Computed values

When gaseous AlMe2(OCH2CF3) (name: dimethyl(2,2,2-trifluoroethoxo)aluminium) is calculated with binary-encounter-Bethe (BEB) theory on G0W0 levels//ωB97X-D3(BJ) (remark: not checked against measurements), the total ionization cross section at an incident electron energy of 12 eV is 0.271 Å², the total ionization cross section at an incident electron energy of 15 eV is 1.48 Å², the total ionization cross section at an incident electron energy of 20 eV is 4.97 Å², the total ionization cross section at an incident electron energy of 30 eV is 10.8 Å², the total ionization cross section at an incident electron energy of 50 eV is 16.2 Å² and the total ionization cross section at an incident electron energy of 70 eV is 17.8 Å².